Calculated properties

crystal, system, method, work function [eV]
TaSi2, "(0001) film, about 9 Å thick", revPBE, 4.07